Computed values

| Formula | Case | Theory | Remark | Hf···N separation of the attacked centre and the leaving atom [angstrom] | Internuclear distance r between the target hafnium and the molecule's hydrogen atom that attacks it [angstrom] | d(H_attacking–H_transferred) [angstrom] | Distance of the transferred hydrogen atom from the leaving nitrogen atom [angstrom] |
|---|---|---|---|---|---|---|---|
| Hf2Si2O5N2 (amorphous) | reaction Hf-N + H2 → Hf-H + H-N of one molecule with one Hf-N bond, after the molecule has cleaved one typical 2.41 Å bond between the attacked Hf center with 5 O and 3 N ligands and a leaving N connected to 2 Si and 2 Hf at 90, 97 and 129 degrees to that bond | r2SCAN+rVV10 | a learned potential made the glass; other bonds change too; the attacked bond doesn't fully break; the search may have missed a lower form; the product is barely a minimum | 2.60 | 2.20 | 1.13 | 1.12 |